Calculated properties

At the r2SCAN on r2SCAN+rVV10 geometries level, a free-standing (101) slab of tetragonal (P42/nmc) ZrO₂ with 6 cation layers (indexed on a 3.6 × 3.6 × 5.2 Å cell, with 2 H2O taken up on each face, doped with 1 Al for Zr and 1 interstitial H per 45 Å² cell, dopants in the middle layers) (remark: not checked against measurements; the doped film is only metastable) shows a solution energy (taking up corundum and H2O and giving off monoclinic ZrO2) of 1.124 eV per Al.